* GaMgPd2 [P4/mmm]: SOGGA theoretical band gap 0.0 eV